Relaxed structures from a DFT study of Al on Ga's site next to interstitial Li in GaN (P63mc)

They can include metastable forms, forms that only their symmetry keeps from distorting, and reference structures, such as a clean host or a free molecule. Many lattices were held, and may come from another functional. Learned potentials proposed many of the starting structures, and made any amorphous part.

A supercell with the defect (1 Al, 77 Ga, 1 Li and 78 N atoms, charge +1), relaxed in r2SCAN:
157
Lattice="11.1438 -2.7574 5.1846 -1.592 -8.2721 10.3692 6.3679 -5.5148 -10.3692" pbc="T T T"
N 7.959 -6.434 -8.415
Ga 6.365 -7.336 -7.759
N 6.366 -7.352 -5.813
N 9.553 -7.356 -5.831
N 12.736 -7.354 -5.825
N 4.783 -4.598 -5.832
Ga 6.37 -9.193 -5.181
Ga 9.555 -9.189 -5.18
Ga 4.774 -6.431 -5.182
Ga 7.963 -6.437 -5.184
Ga 11.144 -6.435 -5.186
N 3.232 -3.648 -3.263
N 6.368 -9.193 -3.231
N 9.554 -9.191 -3.226
N 12.737 -9.193 -3.231
N 15.918 -9.19 -3.23
N 4.77 -6.429 -3.227
N 7.96 -6.435 -3.23
N 11.143 -6.434 -3.231
N 6.373 -3.675 -3.231
Ga 4.777 -10.112 -2.594
Ga 7.96 -10.11 -2.591
Ga 11.146 -10.109 -2.59
Ga 14.328 -10.11 -2.593
Ga 6.366 -7.355 -2.6
Ga 9.551 -7.353 -2.592
Ga 12.736 -7.353 -2.596
Ga 15.922 -7.349 -2.599
Ga 4.794 -4.594 -2.585
Ga 7.961 -4.595 -2.596
N 6.375 -12.87 -0.641
N 4.782 -10.115 -0.641
N 7.962 -10.108 -0.635
N 11.144 -10.118 -0.629
N 14.327 -10.111 -0.636
N 3.203 -7.367 -0.638
N 6.361 -7.351 -0.646
N 12.74 -7.352 -0.634
N 9.549 -7.349 -0.63
N 4.721 -4.573 -0.626
N 7.946 -4.588 -0.643
N 11.143 -4.597 -0.636
N 3.174 -1.897 -0.626
Ga 4.781 -11.953 -0.002
Ga 11.142 -11.974 -0.026
Ga 14.328 -11.951 0.001
Ga 7.962 -11.948 -0.002
Ga 3.194 -9.207 0.001
Ga 6.367 -9.191 -0.001
Ga 9.552 -9.192 -0.005
Ga 12.738 -9.192 -0.005
Ga 4.782 -6.424 0
Ga 7.945 -6.424 -0.026
Ga 11.146 -6.434 -0.004
Ga 14.345 -6.424 -0.032
Al 3.17 -3.684 -0.012
Ga 6.348 -3.673 -0.004
Ga 9.546 -3.68 0
Ga 1.606 -0.914 0.003
N 9.543 -14.717 1.949
N 11.143 -12.002 1.93
N 7.915 -6.408 1.93
N 3.171 -3.683 1.886
N 6.355 -3.673 1.949
N 4.78 -11.949 1.95
N 7.963 -11.946 1.952
N 14.324 -11.948 1.954
N 3.186 -9.192 1.952
N 6.371 -9.19 1.954
N 9.564 -9.184 1.967
N 12.723 -9.181 1.971
N 11.147 -6.451 1.972
N 1.594 -6.438 1.979
N 4.766 -6.432 1.952
N 9.55 -3.685 1.954
Ga 11.143 -10.204 2.519
Ga 9.471 -7.306 2.519
Ga 12.826 -7.301 2.521
Ga 6.369 -12.867 2.593
Ga 9.537 -12.889 2.59
Ga 12.747 -12.889 2.592
Ga 4.776 -10.113 2.592
Ga 7.957 -10.112 2.593
Ga 14.33 -10.113 2.594
Ga 3.192 -7.362 2.609
Ga 6.346 -7.354 2.592
Ga 1.601 -4.589 2.6
Ga 4.76 -4.589 2.581
Ga 7.944 -4.575 2.59
Ga 11.143 -4.592 2.596
Ga 3.179 -1.853 2.582
Ga 6.362 -1.839 2.59
Li 11.161 -8.261 3.803
N 14.325 -15.617 4.545
N 6.368 -12.872 4.545
N 9.556 -12.861 4.542
N 12.733 -12.859 4.543
N 1.591 -10.101 4.536
N 4.772 -10.112 4.545
N 7.942 -10.121 4.546
N 11.149 -10.072 4.527
N 6.379 -7.354 4.544
N 9.589 -7.366 4.527
N 12.746 -7.347 4.541
N 1.597 -4.593 4.546
N 4.773 -4.593 4.536
N 7.964 -4.599 4.542
N 11.143 -4.569 4.548
N 3.19 -7.352 4.555
Ga 12.73 -14.702 5.184
Ga 4.779 -11.952 5.184
Ga 7.954 -11.962 5.187
Ga 11.144 -11.94 5.179
Ga 3.183 -9.191 5.186
Ga 6.353 -9.192 5.187
Ga 9.489 -9.226 5.239
Ga 12.807 -9.224 5.244
Ga 1.594 -6.432 5.187
Ga 4.783 -6.43 5.186
Ga 7.971 -6.435 5.179
Ga 11.153 -6.354 5.245
Ga 6.365 -3.679 5.183
Ga 9.543 -3.661 5.189
N 12.734 -14.703 7.137
N 7.962 -11.95 7.138
N 11.141 -11.941 7.129
N 3.187 -9.187 7.139
N 6.369 -9.193 7.137
N 1.592 -6.432 7.138
N 4.781 -6.431 7.139
N 7.968 -6.436 7.13
N 9.546 -9.193 7.161
N 11.143 -6.427 7.164
Ga 9.552 -12.868 7.776
Ga 12.734 -12.863 7.769
Ga 1.602 -10.094 7.786
Ga 4.776 -10.109 7.777
Ga 7.948 -10.118 7.792
Ga 11.14 -10.115 7.793
Ga 0.002 -7.352 7.776
Ga 6.373 -7.355 7.772
Ga 3.186 -7.349 7.771
Ga 9.548 -7.35 7.793
N 4.772 -10.11 9.728
N 7.958 -10.114 9.737
N 11.144 -10.111 9.738
N 3.175 -7.368 9.724
N 6.375 -7.36 9.723
N 9.553 -7.354 9.737
Ga 11.143 -11.95 10.374
Ga 3.172 -9.208 10.366
Ga 6.365 -9.196 10.369
Ga 9.549 -9.194 10.376
N 11.145 -11.954 12.328
N 6.368 -9.203 12.321
N 9.55 -9.195 12.326
Ga 7.96 -10.115 12.962
